Calculated properties

Task: estimate the r2SCAN+rVV10 result for U2CeSe6 (space group C2/m).
Answer: formation energy -1.56 eV per atom

Q: What does r2SCAN give for Ba3Be2B5O13H (space group Cm)?
A: The formation energy is -2.80 eV per atom.

Q: What does r2SCAN give for Zr2Pd2Bi (space group P4/mbm)?
A: The formation energy is -0.57 eV per atom.

Q: What does r2SCAN give for Ca8Pt2Zn (space group Cm)?
A: The formation energy is -0.45 eV per atom.

Q: What does r2SCAN+U give for Mn2Cu2Eu3Ba2O12 (space group I4/mmm)?
A: The formation energy is -2.49 eV per atom.

Task: estimate the r2SCAN result for AuNi4La2Ge3 (space group P-4m2).
Answer: formation energy -0.61 eV per atom

Task: estimate the r2SCAN result for Ca9As3N2 (space group P-3m1).
Answer: formation energy -1.07 eV per atom

Q: What does r2SCAN+U give for CrAlFeO4 (space group C2/c)?
A: The formation energy is -2.52 eV per atom.

Task: estimate the r2SCAN result for Be2Cm2GeO7 (space group P-421m).
Answer: formation energy -3.00 eV per atom

Q: What does r2SCAN+rVV10 give for Pd2Ba6I3Br (space group C2/m)?
A: The formation energy is -1.32 eV per atom.

Q: What does r2SCAN give for ScMgPt (space group Pnma)?
A: The formation energy is -0.95 eV per atom.

Task: estimate the r2SCAN result for Pd3MnSr2As4 (space group P-4m2).
Answer: formation energy -0.84 eV per atom

Q: What does r2SCAN give for Ta3Sb(PO4)6 (space group R3)?
A: The formation energy is -2.55 eV per atom.

Task: estimate the r2SCAN result for Ga4Pt7La3 (space group C2/m).
Answer: formation energy -1.05 eV per atom

Task: estimate the r2SCAN result for Ti4GeSb7 (space group Pm).
Answer: formation energy -0.37 eV per atom

Q: What does r2SCAN give for Ga2Fe3La5 (space group I2_13)?
A: The formation energy is -0.07 eV per atom.

Q: What does r2SCAN+rVV10 give for C5H4BrClCuN (space group P2_1/c)?
A: The formation energy is -0.09 eV per atom.

Q: What does r2SCAN+U give for InCu2F6 (space group P-1)?
A: The formation energy is -2.10 eV per atom.

Task: estimate the r2SCAN result for FeHf3N (space group Cmcm).
Answer: formation energy -0.87 eV per atom

Q: What does r2SCAN give for PtPd3Ca2As4 (space group P-4m2)?
A: The formation energy is -0.77 eV per atom.

Task: estimate the r2SCAN+rVV10 result for Ba3Na3As2P (space group P-62m).
Answer: formation energy -1.05 eV per atom

Q: What does r2SCAN+U give for YBCO6.5 (space group Fmmm)?
A: The formation energy is -2.14 eV per atom.

Task: estimate the r2SCAN result for Co8MnLa3 (space group R3m).
Answer: formation energy 0.07 eV per atom

Task: estimate the r2SCAN result for NpCa5N5 (space group C2/m).
Answer: formation energy -1.26 eV per atom

Task: estimate the r2SCAN+rVV10 result for BiXeF7 (space group P2_1/c).
Answer: formation energy -1.56 eV per atom

Q: What does r2SCAN give for Nd2SiO4Se (space group Pbcm)?
A: The formation energy is -3.28 eV per atom.

Task: estimate the r2SCAN+U result for Cu4PtO5 (space group P2/m).
Answer: formation energy -0.77 eV per atom

Task: estimate the r2SCAN result for Zn9Au4Ti11 (space group Cmmm).
Answer: formation energy -0.29 eV per atom

Q: What does r2SCAN give for ZnAgCaSr (space group F-43m)?
A: The formation energy is -0.20 eV per atom.

Q: What does r2SCAN give for BiNi2Te (space group P-6m2)?
A: The formation energy is -0.08 eV per atom.

Task: estimate the r2SCAN result for GaAg3Sc4 (space group R-3m).
Answer: formation energy -0.38 eV per atom

Task: estimate the r2SCAN+rVV10 result for Ni3Ta4Te16 (space group C2/m).
Answer: formation energy -0.33 eV per atom